Simulation summary

Zn at the [1-210](20-21) STGB in hcp Ru (tilt axis [1-210], boundary plane (20-21)), substituting for Ru 2.4 Å from the boundary plane, one solute atom per 0.72 nm² | r2SCAN meta-GGA (remark: this method missed its lab check) | segregation energy from a substitutional site in bulk Ru (negative if bound): -0.12 eV
Mo at the coincidence interface of Ru(0001) with β-Si3N4(0001), substituting for Ru 3.0 Å from the interface plane, one solute atom per 1.58 nm², matched at 25:3 surface cells, rotated by 30°, Si3N4 strained by 2.6% and 2.6% | r2SCAN meta-GGA (remark: not checked against measurements; an idealized interface, with no sites tried inside the Si3N4) | segregation energy from a substitutional site in bulk Ru (negative if bound): -0.36 eV
interfacial Cu in the Ru(0001)/Ti-TiN(111) coincidence interface (Ti-terminated TiN), one solute atom per 1.01 nm², matched at 16:13 surface cells, rotated by 13.9°, TiN strained by 0.3% and 0.3% | DFT (PBEsol) (remark: not checked against measurements; an idealized interface, with no sites tried inside the TiN) | segregation energy from a substitutional site in bulk Ru (negative if bound) (most stable site): -0.67 eV
Ti at the coincidence-site interface formed by Ru(0001) and low (α) quartz SiO2(0001) with O termination, substituting for Ru 0.8 Å from the interface plane, one solute atom per 0.82 nm², matched at 13:4 surface cells, rotated by 13.9°, SiO2 strained by -0.9% and -0.9% | r2SCAN meta-GGA (remark: not checked against measurements; an idealized interface, with no sites tried inside the SiO2; a lower, rearranged form isn't counted) | segregation energy from a substitutional site in bulk Ru (negative if bound): -2.39 eV
Zn at the coincidence interface of Ru(0001) with bcc Ta(110), substituting on the most open Ru site, one solute atom per 0.76 nm², matched at 6:5 surface cells, rotated by 19.5°, Ta strained by 0.2% and -1.8% | r2SCAN meta-GGA (remark: not checked against measurements; an idealized interface, with no sites tried inside the Ta) | segregation energy from a substitutional site in bulk Ru (negative if bound): -0.41 eV
P at the coincidence interface of Ru(0001) with Ta-terminated WC-type TaN(0001), one solute atom per 1.01 nm², matched at 16:13 surface cells, rotated by 13.9°, TaN strained by 2.2% and 2.2% | r2SCAN meta-GGA (remark: not checked against measurements; an idealized interface, with no sites tried inside the TaN) | segregation energy from a substitutional site in bulk Ru (negative if bound) (most stable site): -1.52 eV